Simulation summary

a-In–Ga–Zn–O with cation ratio In:Ga:Zn = 2:1:1, O atom (bonded to 2 In, 1 Ga and 1 Zn; 3.21 Å from the defect) at an O vacancy holding one H (charge -1; as H on metal; the missing O was bonded to 1 In and 2 Ga; nearest metals Ga at 1.8 Å, In at 2.1 Å, Ga at 2.7 Å, In at 3.2 Å and Zn at 3.3 Å) by HSE06 on r²SCAN geometries (remark: such values missed their lab check; a learned potential made the glass; it may ionize in a larger cell; metals trap two of the electrons, and in HSE06 such forms are almost never as stable as charge +1; includes a lasting rearrangement of the glass) -> electric quadrupole coupling constant C_Q of the O-17 nucleus -2.60 MHz
H$_3$PO$_4$-mediated Ge–Si bond hydrolysis in Ge(SiH$_3$)(OH)$_2$–SiH$_3$ (SiGe cluster model) in water, 3 further explicit waters, etchant at 1 mol/L, direct path with no adduct by PBE0-D3(BJ)/SMD//B3LYP-D4 (remark: this method missed its lab check; the change with temperature is unreliable; a lower path may exist; ωB97M-V's barriers for Ge and SiGe are far above those from measured etch rates) -> common logarithm of the transition-state theory (TST) rate per bond per second in 1 molar etchant at 80 °C -13.5, common logarithm of the transition-state theory (TST) rate per bond per second in 1 molar etchant at 160 °C -10.7
CO$_2$ adsorbate on the Al/Ir-terminated IrAl(110) facet by rev-vdW-DF2 (remark: this method missed its lab check on binding energies) -> harmonic ΔG$_{ads}$ at 200 °C, 10 Pa 0.71 eV, harmonic ΔG$_{ads}$ at 300 °C, 10 Pa 0.97 eV, harmonic ΔG$_{ads}$ at 400 °C, 10 Pa 1.22 eV
unimolecular decomposition of FeCl$_2$(CO)$_2$(g) to FeCl(CO)$_2$(g) and Cl(g) by r²SCAN-D4//ωB97X-D3(BJ) (remark: not checked against measurements; a ground state's spin is unsure) -> bond dissociation energy (BDE) at 0 K 3.10 eV